DFT results

Formula  Symmetry  Case  Method  Calculated E_gap [eV]
yttrium gold selenide Y5AuSe4  I4/m  (100) surface plane, thickness t = 9.0 Å  DFT-HSE06  0.0